Simulation summary

Compound  Symmetry  Case  Method  Remark  Relaxed cleavage energy (sum over both faces) [J m-2]
Mo  Im-3m  cleavage through a sheet of Fe on Mo sites in the (100) plane, 2.52 Fe per nm² or 1 per 4 primitive cells of the plane, neutral cell, cut between atomic planes 1.58 Å apart  r2SCAN meta-GGA  not checked against measurements; not fully relaxed; r2SCAN probably overstates the clean faces' magnetism  6.42
Ru  P63/mmc  cleavage through a sheet of Co on Ru sites in the (0001) plane, 15.79 Co per nm² or 1 per primitive cell of the plane, neutral cell, cut between atomic planes 2.13 Å apart  r2SCAN meta-GGA  not checked against measurements  4.76
Cu  Fm3̄m  brittle cleavage along a (100) sheet of Ag solutes occupying Cu lattice sites, silver sheet concentration 3.92/nm², equivalent to 1 in every 4 primitive planar cells, neutral supercell, split at an interlayer distance of 1.79 Å  RPBE on rescaled r²SCAN geometries  not checked against measurements  2.15
Ir  Fm3̄m  brittle cleavage along a (111) sheet of Mn solutes occupying Ir lattice sites, manganese sheet concentration 3.91/nm², equivalent to 1 in every 4 primitive planar cells, neutral supercell, split at an interlayer distance of 2.22 Å  r²SCAN+rVV10 on r²SCAN geometries  not checked against measurements  5.79